Computed values

[DFT-HSE06] m-HfO2, Mg substituting for Hf complexed with Y substituting for Hf, charge 0, spin 1/2, about C1 symmetry, nucleus: Hf with 7 O at 2.09 to 2.26 Å, 3.1 Å from the atom with the most spin (remark: the isotropic part lacks core polarization): isotropic ¹⁷⁷Hf hyperfine coupling a = -6.99 MHz, axial ¹⁷⁷Hf hyperfine coupling b (A∥ = a + 2b) = 0.32 MHz